r²SCAN run on LaPaO4 (R-3m) finished: ρ = 8.48 g/cm^3, energy of cohesion = 7.60 eV per atom
r²SCAN run on U9B2N9 (Cmmm, no. 65), spin-unpolarized finished: ρ = 14.22 g/cm^3, energy of cohesion = 6.51 eV per atom, total density of states (TDOS) at E_F = 2.333 per eV per atom
r²SCAN run on Hf2ZrO6 (P42/nmc, no. 137) finished: ρ = 9.00 g/cm^3, E_hull (compound itself excluded from the hull) = 41 meV/atom, energy of cohesion = 7.68 eV per atom
r²SCAN run on CsMnCrSe2 (Cccm, no. 66) finished: ρ = 4.97 g/cm^3, E_hull (compound itself excluded from the hull) = 31 meV/atom, energy of cohesion = 3.50 eV per atom
GGA-PBE run on ThCr2Si2-type LaCo2P2 (I4/mmm) finished: ρ = 6.61 g/cm^3, E_hull (compound itself excluded from the hull) = -26 meV/atom, energy of cohesion = 5.26 eV per atom, total density of states (TDOS) at E_F = 0.68 per eV per atom
r²SCAN run on ScTiNi2Ga2 (P63/mmc) finished: ρ = 6.55 g/cm^3, energy of cohesion = 4.55 eV per atom, total density of states (TDOS) at E_F = 0.424 per eV per atom
r²SCAN run on MnSnO4 (P2/c, no. 13) finished: ρ = 6.31 g/cm^3, E_hull (compound itself excluded from the hull) = 47 meV/atom, energy of cohesion = 4.87 eV per atom
r²SCAN run on Y4In2O (I4/mmm, no. 139) finished: ρ = 5.66 g/cm^3, E_hull (compound itself excluded from the hull) = 49 meV/atom, energy of cohesion = 4.74 eV per atom, total density of states (TDOS) at E_F = 0.17 per eV per atom
r2SCAN+rVV10 run on Sc2CF2 (Cmce, no. 64) finished: ρ = 3.58 g/cm^3, energy of cohesion = 6.29 eV per atom
GGA-PBE run on Na2PtO2 (Immm, no. 71) finished: ρ = 6.43 g/cm^3, E_hull (compound itself excluded from the hull) = -12 meV/atom, energy of cohesion = 3.88 eV per atom
r²SCAN run on Gd2MgSe4 (I-42d) finished: ρ = 5.48 g/cm^3, E_hull (compound itself excluded from the hull) = 47 meV/atom, energy of cohesion = 4.74 eV per atom
r2SCAN+rVV10 run on hexagonal antiperovskite LiBa3N finished: ρ = 3.59 g/cm^3, energy of cohesion = 3.02 eV per atom, total density of states (TDOS) at E_F = 0.60 per eV per atom